Computed values

crystal	method	remark	conduction band step from Al₀.₁₂₅Ga₀.₈₇₅As₀.₇₅Sb₀.₂₅ to Ge [eV]
Al₀.₁₂₅Ga₀.₈₇₅As₀.₇₅Sb₀.₂₅/Ge interface, (110) orientation, at the in-plane lattice constant of Ge	HSE06 + SOC	this method failed a lab check: barrier for electrons	-0.155